Computed values

Task: estimate the PBEsol+D3(BJ) result for La6Tl4AlGa (C2/m).
Answer: DOS near EF (about ±0.4 eV) 0.851 states/eV per atom

Q: What does AM05 give for SrCaPt3Zn (R3m)?
A: The DOS near EF (about ±0.4 eV) is 0.353 states/eV per atom and the energy relative to the composition-weighted average of Ca2Pt3Zn and Sr2Pt3Zn in their R-3m forms is 7.626 meV/atom.